Computed values

The B(Ga) defect in ZB GaAs (charge 0) was studied in r2SCAN, where its average net Bader charge of 4 arsenic atoms at a distance of 2.2 Å from the defect centre equals -0.54 e and its average net Bader charge of 11 gallium atoms at a distance of 3.9 Å from the defect centre equals 0.66 e.